Simulation summary

Gd3Y5O12 (P1); HSE06; optical permittivity ε$_{opt}$ 3.62; refractive index 1.90; birefringence Δn 0.001; sub-bandgap reflectance 0.097; electronic contribution to the polarizability 33.9 Å³ per formula unit
In$_{2}$Te$_{2}$S (I4$_{1}$md, #109); HSE06; optical permittivity ε$_{opt}$ 5.54; refractive index 2.35; birefringence Δn 0.058; sub-bandgap reflectance 0.163; electronic contribution to the polarizability 28.6 Å³ per formula unit